compound; system; theory; remark; core-level Mo 3d5/2 binding energy (from the Fermi level, calibrated to one measured line) [eV]; core-level Mo 3d5/2 binding-energy shift (relative to the substrate's own line) [eV]; initial-state part of the Mo 3d5/2 shift (relative to the substrate's own line) [eV]; final-state (screening) part of the Mo 3d5/2 shift (relative to the substrate's own line) [eV]
bare Mo(110) slab; "surface Mo atom (bonded to H and 10 Mo, and to C of the adsorbate; level with the adsorbate-free surface's top heavy atom; one of 3 alike) beside intact adsorbed Mo(C6H6)2, areal coverage of 0.89 per square nanometer"; r²SCAN ΔSCF on r²SCAN+rVV10 geometries; "its lab check passed, but had no case like this; partly dissociated, with a bond stretched by over 18%; at best metastable, as a reacted form is lower"; 227.71; -0.19; -0.10; -0.09